Q: What does r²SCAN+rVV10 give for the reaction O-H* + SiCl4 → O-SiCl3* + HCl (first ligand exchange) on wurtzite ZnO(10-10) surface, hydroxylated to 3.0 terminal OH nm⁻² and 3.0 bridging OH nm⁻², with 3.0 H2O nm⁻² (surface cell area 1.34 nm²) (remark: a surface atom is also pulled from its site)?
A: The d(Si-O) of the new bond, product is 1.81 Å.

Task: estimate the RPBE//rev-vdW-DF2 result for SiH3Cl* → SiH3* + Cl* on Si-terminated tetragonal MoSi2(112) with 8.1 Cl/nm² preadsorbed (1.24 nm² surface supercell) (remark: the layer has a lower arrangement that the search missed; the surface itself rearranges; may include a further rebuilding of the surface).
Answer: transition-state energy referenced to the vapor-phase reactant 3.49 eV and transition-state destabilization relative to the clean surface, both energies referenced to the gas (positive = less stable) 2.83 eV

Q: What does r²SCAN on HSE06 geometries give for the C_{B}-V_{N} associate in h-boron nitride (space group P63/mmc, #194) (at the measured lattice, charge -1, spin 1/2, about C1 symmetry, nucleus: N with 2 B at 1.47 to 1.56 Å and 1 C at 1.60 Å, 1.6 Å from the atom with the most spin) (remark: this charge is never the stable one; in a test radical the isotropic part was over 25% off the all-electron value)?
A: The isotropic ¹⁴N hfcc is 1.25 MHz and the axial part b of the ¹⁴N hyperfine interaction (A∥ = a_iso + 2b) is 3.12 MHz.

Task: estimate the optB86b-vdW on r²SCAN geometries result for vacancy-mediated migration of Pd in niobium trialuminide (space group I4/mmm, #139) (at an Al lattice site with a paired Al vacancy, rich limits bounded by the pure elements or by spontaneously forming vacancies, no competing compounds included) (remark: the same calculation in r2SCAN missed its lab check; diffusion in real samples may be far faster).
Answer: Q with thermal equilibrium vacancies (Nb-rich limit) 3.72 eV and Q with thermal equilibrium vacancies (Al-rich limit) 4.28 eV

Q: What does RPBE give for N diffusion along the Σ7 (0001) twist grain boundary in hcp Ru (remark: the same calculation in r2SCAN missed its lab check)?
A: The relative energy of substitutional N, referenced to the most stable N state there is 1.52 eV and the relative stability of the N interstitial (energy above the lowest-energy N state there) is 0.00 eV.

Q: What does RPBE//r²SCAN+rVV10 give for the reaction ZrBr2* + F* + SiBr4(g) → ZrBr3* + SiFBr3(g) at the added Zr atom (originally bonded to 6 F) on β-ZrF4(100) with one extra ZrF4 unit (surface unit cell of 1.54 nm²) (remark: not checked against measurements; a state may be metastable)?
A: The ligand uptake energy (negative = exothermic) is -0.68 eV.

Q: What does transition-state theory on HSE06-D3(BJ)//r²SCAN+rVV10 give for the reaction O-H* + AlCl3 → O-AlCl2* + HCl (first ligand exchange) on hydroxylated monoclinic HfO2(001) surface with a bridging OH density of 7.6 nm⁻² (surface cell area 1.06 nm²) (remark: r2SCAN+rVV10 missed its lab check on barriers)?
A: The base-10 logarithm of the rate constant (s⁻¹) at 100 °C, with the adsorbed state as the initial state is 0.7, the base-10 logarithm of the rate constant (s⁻¹) at 200 °C, with the adsorbed state as the initial state is 3.2, the base-10 logarithm of the rate constant (s⁻¹) at 300 °C, with the adsorbed state as the initial state is 4.9 and the base-10 logarithm of the rate constant (s⁻¹) at 400 °C, with the adsorbed state as the initial state is 6.0.

Task: estimate the r2SCAN result for an O atom (bonded to 2 Ga and 2 Zn; to 3 Ga and 1 Zn without the defect; 1.51 Å from the defect) at an O vacancy holding one H (charge +1; as H on metal; the missing O was bonded to 1 Ga and 3 Zn; nearest metals Zn at 2.0 Å, Zn at 2.0 Å, Ga at 2.1 Å, Zn at 2.1 Å and Ga at 3.2 Å) in amorphous Ga-Zn-O with Ga:Zn = 1:1 (remark: not checked against measurements; a learned potential made the glass; without the cell's charged background, about 0.2 eV higher per unit of positive charge; with the core hole its sign may differ).
Answer: initial-state O 1s core-level shift (CLS) from the mean O binding energy in the defect-free film 0.21 eV and defect-induced initial-state shift in the O 1s binding energy of the same atom 0.09 eV

Task: estimate the r²SCAN on HSE06 geometries result for the Ge_{Ga}-Li_{Ga} associate in wurtzite gallium(III) nitride (space group P63mc, #186) (charge +1, spin 1, about C1 symmetry, nucleus: Ge with 4 N at 1.83 to 1.90 Å, part of the defect, 3.87 Å from the atom with the most spin) (remark: the isotropic part lacks core polarization).
Answer: isotropic component of the germanium-73 hyperfine tensor 0.63 MHz and anisotropic ⁷³Ge hyperfine coupling constant b (A∥ = a + 2b) -0.04 MHz

Task: estimate the r2SCAN result for an O atom (bonded to 2 Ga and 1 Zn; 2.39 Å from the defect) at interstitial H (charge +1; as a hydroxyl; nearest metals Ga at 2.4 Å, Ga at 2.4 Å, Ga at 2.4 Å, Ga at 2.5 Å and Ga at 2.9 Å) in amorphous Ga-Zn-O with Ga:Zn = 5:1 (remark: not checked against measurements; a learned potential made the glass; without the cell's charged background, about 0.2 eV higher per unit of positive charge; with the core hole its sign may differ).
Answer: initial-state O 1s core-level shift (CLS) from the mean O binding energy in the defect-free film 0.52 eV and defect-induced initial-state shift in the O 1s binding energy of the same atom 0.35 eV

Task: estimate the RPBE result for PH3 on an otherwise clean Re(0001) surface (molecularly adsorbed at 0.95 per nm²) (remark: the same calculation in r2SCAN+rVV10 missed its lab check; at best metastable, as a reacted form is lower in r2SCAN+rVV10).
Answer: adsorption energy (negative if bound) -0.99 eV

Task: estimate the r²SCAN+rVV10 result for an unsupported (-111) nanosheet comprising 6 cationic layers of m-ZrO2 (P21/c) (no adsorbates, 1 Y substituting for Zr and 1 H_i per 44 Å² supercell, dopants in the outermost cation plane) (remark: not checked against measurements; the k-mesh can miss a band edge).
Answer: depth of the valence band maximum below the vacuum level of the face near the dopants 6.01 eV, E_vac − E_VBM at the far surface 6.84 eV, electron affinity (EA) at the face closest to the dopants 2.12 eV, far-side electron affinity 2.96 eV and theoretical E_gap (counting any surface states) 3.88 eV

Task: estimate the TASK result for an H interstitial defect near the SiO2–GaN(1-100) interface (5.3 Å into GaN from interface 1, charge +1 configuration bonded to 1 N, charge -1 configuration bonded to 3 Ga) (remark: one site in one model; shallow levels aren't counted; its depth differs with its charge).
Answer: stable charge state at the VBM of GaN 1 e and stable charge q at the GaN conduction-band edge Fermi level position -1 e

Task: estimate the HSE06 result for P on In's site next to Sn on In's site in zinc-blende InP (space group F-43m) (in its lowest form at each charge) (remark: the pair may not be bound).
Answer: ε(2+/3+) − Ev 0.53 eV

Q: What does HSE06-D3(BJ)//r²SCAN+rVV10 give for the reaction Ga* + 3 F* + 2 Htfac(g) → Ga vacancy + GaF(tfac)2(g) + 2 HF(g) (tfac = trifluoroacetylacetonate) at a top Ga atom (originally bonded to 5 F) on 5-fold site on the GaF3(01-12) surface (surface unit cell of 2.01 nm²) (remark: r2SCAN+rVV10 missed its lab check on which materials etch)?
A: The overall ΔE per removed atom is 3.22 eV.

Q: What does r²SCAN+rVV10//rev-vdW-DF2 give for the reaction CO* → C* + O* on Mo(110) precovered with 2.3 acac per nm² (1.75 nm² cell, acac: acetylacetonate) (remark: the same calculation in rev-vdW-DF2 missed its lab check on clean surfaces' barriers; the layer has a lower arrangement that the search missed; any barrier to entering the layer is left out)?
A: The transition-state energy referenced to the vapor-phase reactant is -1.38 eV.

Task: estimate the r2SCAN result for antipolar orthorhombic (Pbca) Hf0.75Zr0.25O2 doped with 3.12 cat.% Mg, charge-compensated by oxygen vacancies on 1.56% of the O sites (no applied stress, one SQS realization with cell contents Hf23Zr8MgO63) (remark: not checked against measurements).
Answer: pseudocubic short-axis length 5.015 Å, middle pseudocubic lattice parameter 5.083 Å and longest pseudocubic lattice parameter 5.233 Å

Task: estimate the B3LYP-D4/C-PCM result for the intermediate in the aqueous cleavage of the Si-C bond of Si(OH)3-CF3 (a cluster model of a low-k film, as made or after a plasma) by F⁻ (3 further explicit waters, etchant at 1 mol/L, associative path; at this point: adduct).
Answer: Si–C distance to the leaving group 1.997 Å, internuclear separation R(Si–F) of the new bond 1.728 Å and angle between the newly formed bond and the leaving-group bond 180 °

Q: What does ωB97M-V/SMD//B3LYP-D4 give for water-induced Ge–O bond scission of Ge(OH)3-OH in aqueous medium (3 additional explicit water molecules, pure water, associative mechanism) (remark: this method missed its lab check)?
A: The electronic energy of adduct INT3 minus the sum of the electronic energies of the isolated reactants is -25.8 kJ mol⁻¹, the ΔEel(separated reactants → TS4, Ge–O scission) is -23.3 kJ mol⁻¹ and the ΔE_elec of the product complex vs. separated reactants is -42.2 kJ mol⁻¹.

Q: What does rev-vdW-DF2 give for the inward O diffusion step at the NiSi(010) surface terminated by Ni and Si (b<a<c axes, the most weakly bound of 6 adsorbed O atoms per cell (10.4 atoms/nm²), the others staying on the surface, from the minimum-energy site at the surface to the minimum-energy site in the 0–2.15 Å depth range) (remark: not checked against measurements; a whole plane shifted sideways, so it may depend on the slab's size)?
A: The Ea (overall, without ZPE) is 2.44 eV, the barrier zero-point correction ΔZPE is -0.03 eV and the prefactor of the rate constant at 300 °C is 7.3e+12 s⁻¹.

Q: What does r²SCAN on r²SCAN+rVV10 geometries give for the reaction Si-O + CH3OH → Si-OCH3 + H-O of one molecule with one Si-O bond in HfSiO4 in the amorphous state (one site chosen for a low-lying TS, bond length 1.6 Å, attacked Si neighbors: 4 O, leaving O neighbors: 1 Si + 1 Hf, Si–O–Hf angle: 151°) (remark: the same calculation in r2SCAN+rVV10 missed its lab check on reaction energies; a learned potential made the glass; other bonds change too; the search is unsure in glasses with a metal; the attacked bond doesn't fully break)?
A: The reaction energy relative to the gas-phase molecule and the pristine glass (negative = exothermic) is 0.06 eV.

Q: What does LDA give for Sr-substituted polar orthorhombic Hf0.5Zr0.5O2 with Sr on 3.12% of cation sites, having compensating vacancies on 1.56% and uncompensated vacancies on 3.12% of its O sites (at zero stress, single quasirandom Zr16Hf15SrO61 supercell without domain walls, tensor axes: 1 long axis, 3 along P (P = 0 in fluorite)) (remark: not checked against measurements)?
A: The elastic tensor component C44 is 83 GPa, the elastic tensor component C55 is 86 GPa and the elastic tensor component C66 is 120 GPa.

Task: estimate the r²SCAN ΔSCF on r²SCAN+rVV10 geometries result for a surface Ti atom (bonded to 2 N, and to 3 O of the adsorbate; 1.4 Å above the adsorbate-free surface's top heavy atom) beside reacted O3 (split into HO2 (with H from the slab, on Ti) and O (on Ti)) on TiN(111) with a full NH adlayer extending the nitrogen sublattice (surface coverage 1.08 nm⁻²) (remark: its lab check passed, but had no case like this; an idealized termination; other products may be lower).
Answer: ΔBE(Ti 2p3/2) vs. the substrate peak 0.62 eV, Ti 2p3/2 core-level shift excluding final-state screening, relative to the same line of the substrate -1.07 eV and final-state term of ΔEB(Ti 2p3/2) relative to the substrate peak 1.69 eV

Q: What does PBEsol give for the band of the bend of OH bonded to Si (mixed with the motion of the slab's own bonds; Si-O stretch of OH bonded to Si; 2 modes per cell) at the reacting site before the step O-HfCl3* + H2O2 → O-HfCl2(OOH)* + HCl (earlier: HfCl4 binds at O-H and loses Cl as HCl) on α-cristobalite SiO2(101) with 4.9 single silanols per nm² (1.6 nm² cell) (remark: not checked against measurements; less sure, as it couples to atoms that were held; rough, from few k-points)?
A: The infrared intensity per cell, sum of the two in-plane polarizations is 390 km/mol.